{"compound": "K2NaNbSe4", "space_group": "I-42m", "system": "(001) surface, 10.9 Å film", "method": "DFT-PBEsol", "electron affinity [eV]": 3.9}
{"compound": "LiNaCO3", "space_group": "P-62m", "system": "N_O (5-fold site), sublattice concentration 1/18", "method": "MACE-MPA-0 (machine-learned potential)", "substitution energy [eV]": 4.3}
{"compound": "ordered Hf0.5Ti1.5NbC3", "space_group": "C2/m", "system": "B_C (site 2 of 2), sublattice concentration 1/18", "method": "DFT-PBEsol", "substitution energy [eV]": 0.6}
{"compound": "tin tantalum niobium oxide SnTaNbO6", "space_group": "Cm", "system": "(010) face, thickness t = 3.8 Å", "method": "DFT-HSE06", "ionization energy [eV]": 7.0}
{"compound": "yttrium titanium germanide YTiGe", "space_group": "I4/mmm", "system": "(100) face, thickness t = 4.0 Å", "method": "DFT-PBEsol", "density of states within about 0.2 eV of the Fermi level [states/eV per atom]": 1.108, "spin polarisation near the Fermi level [%]": 5.14, "largest spin moment on one atom [μB]": 0.840}
{"compound": "BaIr2Ga3 intermetallic", "space_group": "Cmcm", "method": "DFT (LDA)", "density of states within about 0.4 eV of the Fermi level [states/eV per atom]": 0.426}
{"compound": "Zr2TiGa2 intermetallic", "space_group": "P4/mbm", "system": "(100) face, thickness t = 10.5 Å", "method": "DFT-r2SCAN", "net moment [μB/atom]": 0.5}
{"compound": "RuPt4NiGe4", "space_group": "Amm2", "system": "neutral Ge vacancy (next to 1 Ni and 6 Pt), 30-atom cell", "method": "DFT-HSE06", "density of states within about 0.4 eV of the Fermi level [states/eV per atom]": 0.281}
{"compound": "HfZr4Zn3", "space_group": "P4/mmm", "system": "V substituting for Zr (next to 4 Hf, 4 Zn and 4 Zr), 1 in 16", "method": "DFT-PBEsol", "remark": "doubtful", "net spin moment of the cell [μB]": 1.254, "largest spin moment on one atom [μB]": 1.087}
{"compound": "SrMg3Cu8 intermetallic", "space_group": "P3m1", "system": "Zn_Cu (next to 6 Cu, 3 Mg and 3 Sr), sublattice concentration 1/24", "method": "BLYP", "density of states within about 0.4 eV of the Fermi level [states/eV per atom]": 0.375}
{"compound": "Ga5P2Sb3", "space_group": "Imm2", "method": "r2SCAN+D3(BJ)-ATM", "hole mass (harmonic mean over directions) [m_e]": 0.122}
{"compound": "iridium zinc germanide IrZn2Ge", "system": "thin (0001)-oriented layer, thickness ≈ 8 Å, indices referred to the ordered cell, Cd substituted for the outermost Zn", "method": "TASK", "work function [eV]": 2.5}
{"compound": "ScRh4 intermetallic", "space_group": "I4/m", "system": "(110) face, thickness t = 12.9 Å", "method": "DFT-r2SCAN", "surface energy [J/m2]": 2.7}
{"compound": "Pd4Au5 intermetallic", "space_group": "Immm", "method": "mTASK", "density of states within about 0.2 eV of the Fermi level [states/eV per atom]": 0.488}
{"compound": "Ni6Cu5Al", "space_group": "Immm", "system": "(001) surface, 10.7 Å film", "method": "vdW-DF2", "work function [eV]": 5.2}
{"compound": "beta-MoB2", "system": "Zn_Mo, sublattice concentration 1/8", "method": "PBEsol+DMFT", "largest lasting moment of a d shell in the paramagnet [μB]": 0.099, "largest instantaneous moment of a d shell [μB]": 1.721}